## WO₃ glass, reaction W-O + H2S → W-SH + H-O of one molecule with one W-O bond, at one 1.7 Å bond picked for a low product, with the attacked W bonded to 4 O, and the leaving O to 1 W, in the product
r2SCAN+rVV10 results
remark: a learned potential made the glass; its cells are open ones, with large voids; the attacked bond doesn't fully break
internuclear distance r between the attacked tungsten and the leaving oxygen: 1.78 Å
W–S_mol distance at the attacked W: 2.33 Å
internuclear distance r from the transferred H to the S of the attacking molecule: 3.43 Å
r(leaving O···transferred H): 1.07 Å